DFT results

MnAl2 (P4/mmm), on the lattice of MnGa2 by optPBE-vdW → near-Fermi-level density of states (DOS, window half-width ≈ 0.2 eV) 0.538 states/eV per atom, mean Fermi speed 3.899 10⁵ m/s, spin polarization near the Fermi level -7.97 %, Voigt–Reuss–Hill shear modulus 70.15 GPa, Hill Young's modulus E$_H$ 169.1 GPa, second-order elastic constant C$_{11}$ 217.7 GPa
AgIn4I5 (R-3m) by GGA-PBEsol → incompressibility 22 GPa
SOI2 (P21/m) by LDA (remark: doubtful) → hole effective mass (harmonic mean over directions) 1.346 m_0, Voigt–Reuss–Hill shear modulus 15.83 GPa, Hill Young's modulus E$_H$ 39.60 GPa, Hill-averaged Poisson ratio 0.251
δ2-MoN, pressure: 1.5 GPa by WC → near-Fermi-level density of states (DOS, window half-width ≈ 0.2 eV) 0.478 states/eV per atom, mean Fermi speed 6.831 10⁵ m/s
Ta$_3$C$_2$ (Cmcm) by SevenNet-l3i5 (machine-learned potential) → minimum optical phonon frequency ω$_{min}$ at the Γ point (imaginary modes negative) -147.0 cm-1
In$_2$Cu$_3$SnSb$_3$ (Cm), uniaxial strain ε = +1.5% along [010] by PET-MAD-S 1.6 (machine-learned potential) → volume 22 Å³/atom
Y2FeC2 (C2/m), +3% biaxial strain in the (001) plane by PET-OMat-S (machine-learned potential) → volume 16 Å³/atom
HfCrAu$_6$ (P4/mmm) by r2SCAN-L (remark: not the ground state) → volume 18 Å³/atom
Ti$_5$Co$_4$Cu (P4/mmm) by EAM (force field) (remark: without LO-TO splitting) → highest Γ-point phonon frequency 271 cm-1
Co$_6$CdCu$_2$Si$_3$ (Cmmm) by PET-OMat-S (machine-learned potential) (remark: without LO-TO splitting) → highest Γ-point phonon frequency 404 cm-1
Tl-2212 (Ba$_2$CaCu$_2$Tl$_2$O$_8$) by MS-PBEl → near-Fermi-level density of states (DOS, window half-width ≈ 0.4 eV) 0.139 states/eV per atom
C$_{16}$H$_{24}$Br$_4$CuN$_2$ (C2) by TPSSh → theoretical energy gap 1.6 eV
Ru$_2$PtNiAl$_4$ (P4mm) by GGA-PBEsol → volume 13 Å³/atom
TaRuCoGa (F-43m), (111) in-plane biaxial strain of -2% by OFR2 → near-Fermi-level density of states (DOS, window half-width ≈ 0.2 eV) 0.374 states/eV per atom, mean Fermi speed 3.228 10⁵ m/s, spin polarization near the Fermi level 97.90 %, highest spin moment of any atom 0.899 μB, E(ε) − E(0) 16.11 meV atom⁻¹, average in-plane stress (σ$_{xx}$ + σ$_{yy}$)/2 (tensile > 0) -8.958 GPa
CaY$_2$ZrO$_6$ (R3) by WC → theoretical minimum direct band gap 4.748 eV
PbAl$_2$ZrO$_6$ (R32) by LAK → volume 11 Å³/atom